Simulation summary

Compound & Space group & Case & Theory & Remark & Result \\
\hline
Ag2 Be1 Ge1 Se4 & No. 82 & lithium at the beryllium position (Li$_\text{Be}$) & r2SCAN with HSE06 band edges & - & no. of unpaired e⁻ (charge 0) 1; no. of unpaired e⁻ (charge -1) 0.00 \\
beta-Ga$_{2}$O$_{3}$ & No. 12 & nickel at the gallium position (Ni$_\text{Ga}$), site 4i at 0.34 0 0.19 & r2SCAN with HSE06 band edges & - & no. of unpaired e⁻ (charge +1) 0.00; no. of unpaired e⁻ (charge 0) 1; no. of unpaired e⁻ (charge -1) 2 \\
Ca8AsP3I4 & R-3m & Mn on Ca's site, site 18h at 0.16 0.84 0.6 & r2SCAN+rVV10 with HSE06 band edges & - & no. of unpaired e⁻ (charge +1) 4; no. of unpaired e⁻ (charge 0) 5 \\
2H-WS$_{2}$ & - & nickel interstitial defect (Ni$_\text{i}$) & r2SCAN+rVV10 with HSE06 band edges & further charges may be stable & no. of unpaired e⁻ (charge +1) 1; no. of unpaired e⁻ (charge 0) 0.00 \\
Sr3ScP3 & P21/c & Sr vacancy, site 4e at 0.31 0.74 0.79 & r2SCAN+rVV10 with HSE06 band edges & further charges may be stable & no. of unpaired e⁻ (charge +3) 1; no. of unpaired e⁻ (charge +2) 0.00; no. of unpaired e⁻ (charge -1) 1; no. of unpaired e⁻ (charge -2) 0.00 \\
Ba2Ho(BO3)2Cl & P21/m & Cl vacancy & r2SCAN with HSE06 band edges & - & no. of unpaired e⁻ (charge +1) 0.00; no. of unpaired e⁻ (charge 0) 1; no. of unpaired e⁻ (charge -1) 0.00 \\
Cl2 Nb1 Se2 & No. 2 & oxygen at the chlorine position (O$_\text{Cl}$), site 2i at 0.16 0.99 0.78 & r2SCAN+rVV10 with HSE06 band edges & - & no. of unpaired e⁻ (charge 0) 1; no. of unpaired e⁻ (charge -1) 0.00 \\
Cu3 Ga3 Se2 Te4 & No. 5 & silicon at the gallium position (Si$_\text{Ga}$), site 4c at 0.12 1.0 0.86 & r2SCAN+rVV10 with HSE06 band edges & - & no. of unpaired e⁻ (charge +1) 0.00; no. of unpaired e⁻ (charge 0) 1 \\